## CuErBaS<sub>3</sub> (space group Cmcm)
HSE results
remark: 4f levels left out
calculated least direct gap: 2.38 eV
calculated band gap with spin-orbit coupling: 2.11 eV

## FeVTe2 (space group P21/c), no spin
r2SCAN+rVV10 results
formation energy: -0.10 eV per atom

## (10-10)-oriented SnGaTi<sub>6</sub> surface (space group P-6m2)
GGA-PBEsol results
surface energy: 1.89 J/m²

## Sn<sub>2</sub>O<sub>3</sub> (space group R-3)
r²SCAN results
shear modulus: 19 GPa
Young's modulus: 47 GPa

## Cu<sub>2</sub>GeSe<sub>2</sub>S (space group Imm2)
r²SCAN results
formation energy: -0.31 eV per atom

## SrCu2O2 (space group I41/amd)
HSE results
calculated least direct gap: 3.18 eV
calculated band gap with spin-orbit coupling: 3.13 eV
lab value: band gap 3.3 eV (tetragonal, direct)

## SnIn<sub>2</sub>O<sub>5</sub> (space group Pnma)
HSE results
volume: 12.5 Å³ per atom

## Li<sub>4</sub>Ni<sub>3</sub>Ti<sub>3</sub>O<sub>16</sub>Te<sub>2</sub> (space group Cm)
r2SCAN+U results
calculated band gap: 1.98 eV